the reaction CH3C(O)CHC(CH2)O* → CH3C(O)CHCCH2* + O* on Si-terminated IrSi(011) (axes b < a < c) precovered with 15.3 Si per nm² (lateral cell area: 1.57 nm²) was studied in harmonic transition-state theory on RPBE//rev-vdW-DF2 (remark: the surface itself rearranges; an adsorbed state may be short-lived; the barrier may be too high, as the path starts above the reactants' lowest state; the layer is metastable), where its log10 k_fwd (s⁻¹) at 200 °C equals 0.3, its log10 k_fwd (s⁻¹) at 300 °C equals 2.6 and its log10 k_fwd (s⁻¹) at 400 °C equals 4.2. Within harmonic transition-state theory on r2SCAN+rVV10//rev-vdW-DF2, the reaction ZrCl4* + Al* → ZrCl3* + AlCl* on Al-terminated D023-ZrAl3(110) (remark: the same calculation in rev-vdW-DF2 missed its lab check on barriers; the saddle is only one stage's, and another may be higher; the barrier may be too low, as DFT didn't follow the whole path; DFT didn't follow the whole path) is found to have a log₁₀(k_1/s⁻¹), forward step, per site with θ = 1 for each adsorbed reactant, T = 200 °C of 0.4, a log₁₀(k_1/s⁻¹), forward step, per site with θ = 1 for each adsorbed reactant, T = 300 °C of 2.6, a log₁₀(k_1/s⁻¹), forward step, per site with θ = 1 for each adsorbed reactant, T = 400 °C of 4.1 and a base-10 logarithm of the per-site reverse rate constant in s⁻¹ at 300 °C and unit coverages of 8.8. the decomposition of adsorbed Ir(CH2CHCH2)3 to adsorbed Ir(CH2CHCH2)2 and CH2CHCH2 over the iridium (111) surface with 1.9 preadsorbed CH2CHCH2 per square nanometer (lateral cell area: 1.61 nm²) was studied in harmonic transition-state theory on r2SCAN+rVV10//rev-vdW-DF2 (remark: the same calculation in rev-vdW-DF2 missed its lab check on clean surfaces' barriers; may be too fast, as any rise to the separated fragments isn't counted), where its log10 k_fwd (s⁻¹) at 200 °C equals 6.3, its log10 k_fwd (s⁻¹) at 300 °C equals 7.6 and its log10 k_fwd (s⁻¹) at 400 °C equals 8.5. the surface reaction Cu(C2H5)* → Cu(C2H4)* + H* over η2-CuAl(001) (Al/Cu termination, b < c < a setting) was studied in harmonic transition-state theory on optB88-vdW//rev-vdW-DF2 (remark: the same calculation in rev-vdW-DF2 missed its lab check on barriers; the barrier may be too low, as DFT didn't follow the whole path), where its log10 k_fwd (s⁻¹) at 200 °C equals 3.1, its log10 k_fwd (s⁻¹) at 300 °C equals 4.8, its log10 k_fwd (s⁻¹) at 400 °C equals 6.1 and its base-10 logarithm of the per-site reverse rate constant in s⁻¹ at 300 °C and unit coverages equals 7.0.